DFT results

According to HSE06@PBE, rhombohedral ordered Ba<sub>0.5</sub>Sr<sub>0.5</sub>F<sub>2</sub> (11-20) [R-3m, #166] (6.4 Å film) has a calculated E<sub>g</sub>^dir of 7.164 eV.
According to PET-OMat-S (machine-learned potential), a C-on-N substitution (C<sub>N</sub>) (site 2 of 2) in monoclinic ScAl<sub>5</sub>N<sub>6</sub> [C2/m, #12] (1 in 18) has an energy of substitution of 3.78 eV.
According to PET-OMat-S (machine-learned potential), orthorhombic AuIn<sub>2</sub>Sn<sub>2</sub> [Aea2, #41] has a K<sub>0</sub> of 48 GPa.
At the PBEsol level, MgZnSiO4 [Imma] shows a harmonic average of the effective mass of holes over crystal directions of 1.118 m₀.